According to rev-vdW-DF2, N(CH₃)₂-covered Al-terminated Al₃Ta(110) (1.4 nm² surface supercell) has a work function (0.7 per nm²) of 3.75 eV, a mean Bader charge per adsorbate (0.7 per nm²) of -0.92 e, a work function (1.4 per nm²) of 3.53 eV, a mean Bader charge per adsorbate (1.4 per nm²) of -0.94 e, a work function (2.2 per nm²) of 3.36 eV and a mean Bader charge per adsorbate (2.2 per nm²) of -0.94 e.
At the DFT (r2SCAN) level, a freestanding 3.09-nm-thick (101̄0)-oriented thin film of Os (space group P6₃/mmc) (26 atomic layers, Os termination top and bottom, bulk-truncated d12 = 0.79 Å) (remark: this method missed its lab check on elements' work functions; magnetic here, unlike the bulk, perhaps spuriously) shows a work function of 5.10 eV.
According to rev-vdW-DF2, an adlayer of SiH on Si/Ti-terminated C54-TiSi2(131) (axes a < b < c) (1.11 nm² cell) has a work function (8.1 per nm²) of 4.40 eV, a mean Bader charge per adsorbate (8.1 per nm²) of -0.17 e, a work function (13.6 per nm²) of 4.61 eV, a mean Bader charge per adsorbate (13.6 per nm²) of -0.14 e, a work function (16.3 per nm²) of 4.74 eV and a mean Bader charge per adsorbate (16.3 per nm²) of -0.13 e.
According to r²SCAN+rVV10, an inhibitor layer of pyridine (bound by pyridine → C5H4N* + ½ H2) on TiN(100) (clean surface) (grafting density 0.6 molecules/nm², 1.78 nm² simulation cell) (remark: its electronic state is in doubt) has a work function of 2.77 eV.
According to rev-vdW-DF2, an adlayer of MoCp on Si-terminated Mo3Si(110) (1.35 nm² surface supercell) (remark: at best metastable in rev-vdW-DF2; lies above a mixture of thinner and denser layers in rev-vdW-DF2) has a work function (3.7 per nm²) of 3.73 eV and a mean Bader charge per adsorbate (3.7 per nm²) of 0.13 e.
At the rev-vdW-DF2 level, a layer of surface-bound NH₃ on (010)-oriented NiSi with nickel–silicon termination (unit cell with b < a < c) (1.16 nm² surface supercell) shows a work function (6.9 per nm²) of 2.20 eV and a mean Bader charge per adsorbate (6.9 per nm²) of -0.11 e.
According to RPBE on rescaled r²SCAN geometries, a free-standing wire, 0.45 nm across and running along [110], of Ir (space group Fm3̄m) (3 atoms per period) (remark: this method missed its lab check on elements' work functions; the relaxation wasn't fully converged) has a work function of 4.93 eV.
At the rev-vdW-DF2 level, an adlayer of CH3C on Mo(321) (1.11 nm² cell) shows a work function (5.4 per nm²) of 3.61 eV, a mean Bader charge per adsorbate (5.4 per nm²) of -0.97 e, a work function (7.2 per nm²) of 3.48 eV, a mean Bader charge per adsorbate (7.2 per nm²) of -0.94 e, a work function (9.0 per nm²) of 3.36 eV and a mean Bader charge per adsorbate (9.0 per nm²) of -0.91 e.
According to rev-vdW-DF2, lone sodium adatom on suspended monolayer 1H-TaS₂ with a tantalum monovacancy (as-landed position, N_sheet = 47 with PBC) has a work function (on the atom's side) of 4.95 eV.
According to rev-vdW-DF2, adsorbed NO on the Al/Ni-terminated (110) surface of NiAl (0.94 nm² surface supercell) has a work function (5.3 per nm²) of 6.06 eV, a mean Bader charge per adsorbate (5.3 per nm²) of -1.57 e, a work function (13.8 per nm²) of 6.64 eV, a mean Bader charge per adsorbate (13.8 per nm²) of -0.78 e, a work function (14.9 per nm²) of 6.35 eV and a mean Bader charge per adsorbate (14.9 per nm²) of -0.65 e.
At the PBEsol on rescaled r²SCAN geometries level, a free-standing wire, 0.82 nm across and running along [001], of TiSi (space group Pnma) (18-atom Ti₉Si₉ repeat unit) (remark: this method missed its lab check on elements' work functions) shows a work function of 4.18 eV.
At the r²SCAN+rVV10 level, a full inhibitor layer of benzotriazole (bound by benzotriazole → C6H5N3*) on bare Ru(0001) (1.57 nm² cell, 1.9 molecules per nm²) shows a work function of 3.74 eV.
At the RPBE on rescaled r²SCAN geometries level, a free-standing 2.98 nm thick (100) film of Ta (space group Im-3m) (18 atomic layers) (remark: this method missed its lab check on elements' work functions) shows a work function of 3.65 eV.
At the DFT (r2SCAN) level, a free-standing wire, 1.57 nm across and running along [110], of Cu (space group Fm3̄m) (43 atoms per period) (remark: this method missed its lab check on elements' work functions) shows a work function of 4.57 eV.
According to PBEsol on rescaled r²SCAN geometries, a free-standing 2.35 nm diameter [100] nanowire of Al (space group Fm-3m) (109 atoms per repeat) (remark: this method missed its lab check on elements' work functions) has a work function of 4.24 eV.
At the PBEsol on rescaled r²SCAN geometries level, a freestanding 2.39-nm-thick (0001)-oriented thin film of MoP (space group P6̄m2) (15-layer slab, Mo-terminated on both sides) (remark: this method missed its lab check on elements' work functions) shows a work function of 4.17 eV.
At the rev-vdW-DF2 level, an adlayer of N(CH3)2 on Ru/Si-terminated CsCl-type RuSi(110) (0.97 nm² cell) (remark: the surface itself rearranges) shows a work function (6.2 per nm²) of 3.46 eV and a mean Bader charge per adsorbate (6.2 per nm²) of -0.70 e.
At the r²SCAN+rVV10 level, pseudomorphic Nb on Ti(0001) (1 monolayer) (remark: the slab's magnetism may be an artefact) shows a work function of 4.90 eV, a shortest distance from the first layer to substrate Ti of 2.73 Å, a magnitude of the top layer's Hirshfeld spin moment per atom of 0.00 μB and a top layer's d-band centre relative to the Fermi level of 0.96 eV.
At the PBEsol on rescaled r²SCAN geometries level, a freestanding 1.17-nm-thick (001)-oriented thin film of MoSi₂ (space group I4/mmm) (9 atomic planes, both surfaces ending in Si 1.29 Å above the adjacent Mo plane as cut, ordered F overlayer adsorbed on the upper surface at a coverage of 9.7 atoms nm⁻²) (remark: this method missed its lab check on elements' work functions) shows a work function (mean of the top and bottom faces) of 5.45 eV.
According to DFT (r2SCAN), a freestanding 0.76-nm-thick (100)-oriented thin film of Rh (space group Fm3̄m) (thickness: 4 atomic layers, adsorbate: O (ordered, top side only), coverage: 6.9 atoms/nm²) (remark: this method missed its lab check on elements' work functions) has a work function (mean of the top and bottom faces) of 5.33 eV.
At the r²SCAN+rVV10 level, one Sb atom on suspended graphene bearing a triple-vacancy defect (as-landed position, N_sheet = 69 with PBC) shows a work function (on the atom's side) of 4.50 eV.
At the rev-vdW-DF2 level, adsorbed NO on the Hf/N-terminated (100) surface of HfN (1.03 nm² surface supercell) shows a work function (1.0 per nm²) of 3.55 eV, a mean Bader charge per adsorbate (1.0 per nm²) of -1.34 e, a work function (1.9 per nm²) of 4.30 eV, a mean Bader charge per adsorbate (1.9 per nm²) of -1.30 e, a work function (2.9 per nm²) of 5.08 eV and a mean Bader charge per adsorbate (2.9 per nm²) of -1.26 e.
At the DFT (r2SCAN) level, a free-standing 0.61 nm thick (111) film of CoSi2 (space group Fm-3m) (6 atomic layers, both faces Si-terminated and cut 0.77 Å above the next Co layer, with 8.2 N atoms/nm² adsorbed in an ordered layer on the top face) (remark: this method missed its lab check on elements' work functions; the adsorbed layer is unstable against desorbing as molecules) shows a work function (mean of the top and bottom faces) of 5.52 eV.
According to r²SCAN on rescaled PBEsol geometries, a freestanding 1.8-nm-thick (110)-oriented thin film of AlCo (space group Pm3̄m) (9-layer slab) (remark: this method missed its lab check on elements' work functions) has a work function of 4.94 eV.
At the PBEsol on rescaled r²SCAN geometries level, a freestanding 1.84-nm-thick (110)-oriented thin film of Al₂Cu (space group I4/mcm) (17 atomic layers, Al termination on both faces, as-cut d12 = 1.35 Å to the subsurface Al layer, ordered H overlayer on the top face, coverage 4.9 atoms nm⁻²) (remark: this method missed its lab check on elements' work functions) shows a work function (mean of the top and bottom faces) of 4.34 eV.
At the RPBE//r²SCAN+rVV10 level, initially bare Pt(111), after adsorbing 3.7 Cl per nm² (0.80 nm² cell) (remark: r2SCAN+rVV10 missed its lab check on level shifts; r2SCAN+rVV10's magnetism here may be an artefact) shows a work function of 5.35 eV and a change in work function from the unmodified surface of -0.15 eV.
According to rev-vdW-DF2, atomic F adlayer on Si-terminated NiSi₂(111) (1.15 nm² surface supercell) (remark: the surface itself rearranges; may be far too high, as forms that rebuild the surface were set aside) has a work function (17.4 per nm²) of 6.95 eV, a mean Bader charge per adsorbate (17.4 per nm²) of -0.83 e, a work function (18.2 per nm²) of 6.90 eV and a mean Bader charge per adsorbate (18.2 per nm²) of -0.83 e.
At the PBEsol on rescaled r²SCAN geometries level, a free-standing wire, 0.77 nm across and running along [110], of TaP (space group I4₁md) (14-atom Ta₇P₇ repeat unit) (remark: this method missed its lab check on elements' work functions; partly reconstructed from the ideal cut) shows a work function of 4.48 eV.
At the rev-vdW-DF2 level, a layer of CH₃O adsorbed on the nitrogen-terminated (101̄1) face of epsilon-TaN (1.12 nm² surface supercell) shows a work function (5.4 per nm²) of 3.39 eV, a mean Bader charge per adsorbate (5.4 per nm²) of -0.59 e, a work function (6.3 per nm²) of 3.41 eV, a mean Bader charge per adsorbate (6.3 per nm²) of -0.60 e, a work function (7.1 per nm²) of 3.22 eV and a mean Bader charge per adsorbate (7.1 per nm²) of -0.61 e.
At the DFT (r2SCAN) level, a free-standing 1.5 nm diameter [110] nanowire of PtAl (space group P213) (84 atoms per repeat, as Al42Pt42) (remark: this method missed its lab check on elements' work functions; magnetic here, unlike the bulk, perhaps spuriously) shows a work function of 4.60 eV.
At the r²SCAN on rescaled PBEsol geometries level, a freestanding 0.79-nm-thick (0001)-oriented thin film of Co (space group P6₃/mmc) (4-layer slab) (remark: this method missed its lab check on elements' work functions) shows a work function of 4.97 eV.
According to r²SCAN+rVV10, one In atom on free-standing pristine monolayer 1T-TiS2 (where it lands, in a periodic sheet of 48 atoms) has a work function (on the atom's side) of 5.17 eV.